1. BaRuSbO6 in No. 149: r²SCAN and HSE06 (remark: signs depend on the cell's orientation) piezoelectric stress coefficient (e14) 0.00 C/m², piezoelectric stress coefficient (e22) -0.37 C/m²
2. LaScGe2O7 in C2: r2SCAN (remark: signs depend on the cell's orientation) piezoelectric stress coefficient (e14) 0.33 C/m², piezoelectric stress coefficient (e16) 0.17 C/m², piezoelectric stress coefficient (e21) -0.20 C/m², piezoelectric stress coefficient (e22) -0.50 C/m², piezoelectric stress coefficient (e23) -0.49 C/m², piezoelectric stress coefficient (e25) 0.13 C/m²
3. Cu2Ga2Te3Se in C2: r²SCAN+rVV10 and r²SCAN (remark: signs depend on the cell's orientation) piezoelectric stress coefficient (e34) -0.05 C/m², piezoelectric stress coefficient (e36) -0.05 C/m²
4. germanium difluoride in No. 19: r²SCAN+rVV10 and r²SCAN (remark: signs depend on the cell's orientation) piezoelectric stress coefficient (e14) 0.28 C/m², piezoelectric stress coefficient (e25) 0.18 C/m², piezoelectric stress coefficient (e36) 0.55 C/m²
5. PtSnO4 in No. 109: r2SCAN (remark: signs depend on the cell's orientation) piezoelectric stress coefficient (e15) -0.06 C/m², piezoelectric stress coefficient (e31) 0.08 C/m², piezoelectric stress coefficient (e33) -0.12 C/m²
6. MgGaAlTe3Se in No. 1: r²SCAN+rVV10 and r²SCAN (remark: signs depend on the cell's orientation) piezoelectric stress coefficient (e11) 0.01 C/m², piezoelectric stress coefficient (e12) 0.01 C/m², piezoelectric stress coefficient (e13) 0.03 C/m², piezoelectric stress coefficient (e14) 0.09 C/m², piezoelectric stress coefficient (e15) 0.00 C/m², piezoelectric stress coefficient (e16) -0.01 C/m²
7. rubidium tetraperoxotantalate in No. 121: r2SCAN (remark: signs depend on the cell's orientation) piezoelectric stress coefficient (e14) -0.10 C/m², piezoelectric stress coefficient (e36) -0.36 C/m²
8. monoclinic Cu2SiS3: r2SCAN (remark: signs depend on the cell's orientation) piezoelectric stress coefficient (e31) -0.07 C/m², piezoelectric stress coefficient (e32) -0.02 C/m², piezoelectric stress coefficient (e33) -0.12 C/m², piezoelectric stress coefficient (e35) -0.02 C/m²
9. Hf3Ni4Bi2Sb2 in No. 121: r2SCAN (remark: signs depend on the cell's orientation) piezoelectric stress coefficient (e14) -0.06 C/m², piezoelectric stress coefficient (e36) 0.00 C/m²
10. Ca2BiNbO6 in Cmc21: r2SCAN (remark: signs depend on the cell's orientation) piezoelectric stress coefficient (e15) -0.10 C/m², piezoelectric stress coefficient (e24) -0.31 C/m², piezoelectric stress coefficient (e31) 0.01 C/m², piezoelectric stress coefficient (e32) 0.47 C/m², piezoelectric stress coefficient (e33) -0.04 C/m²
11. InSe3 in No. 1: r²SCAN+rVV10 and r²SCAN (remark: signs depend on the cell's orientation) piezoelectric stress coefficient (e21) -0.01 C/m², piezoelectric stress coefficient (e22) -0.19 C/m², piezoelectric stress coefficient (e23) 0.09 C/m², piezoelectric stress coefficient (e24) -0.08 C/m², piezoelectric stress coefficient (e25) -0.10 C/m², piezoelectric stress coefficient (e26) -0.13 C/m²
12. laffittite (AgHgAsS3): r2SCAN (remark: signs depend on the cell's orientation) piezoelectric stress coefficient (e11) 0.15 C/m², piezoelectric stress coefficient (e12) 0.07 C/m², piezoelectric stress coefficient (e13) 0.06 C/m², piezoelectric stress coefficient (e15) 0.14 C/m², piezoelectric stress coefficient (e24) 0.07 C/m², piezoelectric stress coefficient (e26) 0.06 C/m²